{"formula": "rhombohedral PtNiO₂", "sg": "R3̄m, rhombohedral", "case": "(112̄0) facet, 5.7 Å slab", "xc": "PBEsol+DMFT", "remark": "not the ground state", "calculated band gap E_g [eV]": 0.00}
{"formula": "rhombohedral ordered BaGa₀.₅Al₀.₅", "sg": "R3m, rhombohedral", "case": "neutral vacant Ga site, cell size N_atoms = 28", "xc": "optB88-vdW", "DOS near E_F (about ±0.4 eV) [states/eV per atom]": 0.914}